At the HSE06 hybrid DFT level, the (Ge_Ga + Nᵢ) complex in GaN (in its lowest form at each charge) (remark: the pair may not be bound; not checked against measurements) shows a relaxation volume (charge +2, Fermi level at the valence band top) of 13.1 Å³, a relaxation volume (charge +2, Fermi level at the conduction band bottom) of 25.3 Å³, a slope of the formation energy with tensile biaxial strain in the (001) plane (charge +2, Fermi level at the valence band top) of -281 meV/%, a slope of the formation energy with tensile strain under uniaxial stress along [100] (charge +2, Fermi level at the valence band top, minimum over orientations) of -114 meV/% and a slope of the formation energy with tensile strain under uniaxial stress along [100] (charge +2, Fermi level at the valence band top, maximum over orientations) of -58 meV/%.